Computed values

* G-phase Co16Sc6Si7: DFT-r2SCAN occupation n_3d per Sc atom 1.9, mean energy of the filled scandium 3d states measured from the Fermi level -2.01 eV, occupation n_3d per Co atom 7.9, mean energy of the filled cobalt 3d states measured from the Fermi level -1.96 eV, occupation n_3p per Si atom 3.2, mean energy of the filled silicon 3p states measured from the Fermi level -4.04 eV
* AlThLiSi2 [No. 119]: DFT-r2SCAN occupation n_3p per Si atom 3.0, mean energy of the filled silicon 3p states measured from the Fermi level -3.32 eV
* C9H5Cl3N2O [No. 14]: r2SCAN+rVV10 occupation n_2p per N atom 3.4, VBM-referenced center of mass of the occupied N 2p partial DOS -3.51 eV, occupation n_3p per Cl atom 5.1, VBM-referenced center of mass of the occupied Cl 3p partial DOS -2.60 eV
* NiUC2 [No. 129]: DFT-r2SCAN occupation n_2p per C atom 3.0, mean energy of the filled carbon 2p states measured from the Fermi level -4.74 eV